DFT results

## Sr(VO)₂(PO₄)₂·4H₂O (space group Cc, No. 9)
r2SCAN+U results
O 2p orbital occupancy per atom: 5.0
centroid of the occupied O 2p PDOS (E_VBM = 0): -4.51 eV

## MgCoP2O7 (space group P21/c)
HSE results
calculated minimum direct energy gap: 4.92 eV

## Sc2HfPt2 (space group P4/mbm)
r²SCAN results
E_f: -1.01 eV per atom

## Sc3Zr3In (space group P63/m)
r²SCAN results
In 5p orbital occupancy per atom: 2.8
In 5p-band center vs. EF (occupied states): -2.16 eV

## SrRh3Cu2 (space group P6/mmm)
r²SCAN results
interband ε2 at 0.5 eV: 83
interband ε2 at 0.75 eV: 80
interband ε2 at 1 eV: 46
interband ε2 at 1.25 eV: 47
interband ε2 at 1.5 eV: 35
interband ε2 at 2 eV: 23

## CePtZn (space group Pnma, No. 62)
r²SCAN results
absolute value of the spin moment μS at the Ce site (SOC included): 0.86 μB
net spin moment with SOC: 0.99 μB per formula unit

## Ti₁₃Nb₃ (space group Amm2, No. 38)
r²SCAN results
Ti 3d orbital occupancy per atom: 2.9
Ti 3d-band center vs. EF (occupied states): -1.10 eV
Nb 4d orbital occupancy per atom: 4.5
Nb 4d-band center vs. EF (occupied states): -1.59 eV

## AsTe3 (space group Cmmm)
r2SCAN+rVV10 results
arsenic 4s density of states at the Fermi energy per eV per arsenic atom: 0.039
arsenic 4p density of states at the Fermi energy per eV per arsenic atom: 0.47
tellurium 5s density of states at the Fermi energy per eV per tellurium atom: 0.034
tellurium 5p density of states at the Fermi energy per eV per tellurium atom: 0.48